Calculated properties

[DFT (r2SCAN)] Ga2AlN2Sb in Imm2, on the lattice of Ga2AlN2As: mean nearest-neighbour (NN) spacing = 2.027 Å, mean Sb-site bond distance (CN = 4) = 2.494 Å
[r²SCAN+D3(BJ)] Hf₂TiTe₆ in C2/m, (100) biaxial strain, ε_∥ = +2%, ε_⊥ = 0: mean nearest-neighbour (NN) spacing = 2.834 Å, distance from titanium to the closest atom in its first coordination shell = 2.801 Å, distance from Ti to its farthest first-shell neighbor = 2.813 Å
[DFT (PBEsol)] quartz-type GeO₂, uniaxial [0001] strain of -3%, laterally clamped (remark: doubtful): hole conductivity effective mass (directional harmonic mean) = 3.660 m0
[HSE12s] MnFePtCo in Imm2, uniaxial [100] strain of -3.6%, laterally clamped (remark: doubtful: it relaxed to a cell whose proportions differ from the given one's by over 8%): magnetic moment per atom = 0.00 μB/atom
[MACE-MPA-0 (machine-learned potential)] SrCu₆F₈ in R-3, +1.5% (0001) biaxial strain: strain energy per atom = 1.311 meV per atom, average of the two in-plane principal stresses (tension taken as positive) = 1.058 GPa
[DFT (PBEsol)] MoCo₃Pt₄ in I4/mmm: DOS within ~0.2 eV of E_F = 1.221 states/eV per atom, near-E_F spin polarization = -28.15 %, largest local magnetic moment (spin contribution) = 1.805 Bohr magnetons
[SevenNet-l3i5 (machine-learned potential)] KTmSe₂ in R-3m: B_0 = 37 GPa
[DFT (r2SCAN)] 2H-BaNiO₃: effective mass of electrons = 1.48 m0